1. Cs2CuSb (space group Cmcm, orthorhombic), temperature: 600, doping: 20: r²SCAN with spin-orbit coupling conductivity mass with 10²⁰ electrons per cm³ at 600 K 0.69 mₑ, peak power factor with electrons at 600 K for 10 fs 51.5 μW/(cm K²), peak power factor with electrons at 600 K for 10 fs along the best axis 72.0 μW/(cm K²), conductivity mass with 10²⁰ holes per cm³ at 600 K 4.37 mₑ, peak power factor with holes at 600 K for 10 fs 14.3 μW/(cm K²), peak power factor with holes at 600 K for 10 fs along the best axis 36.9 μW/(cm K²)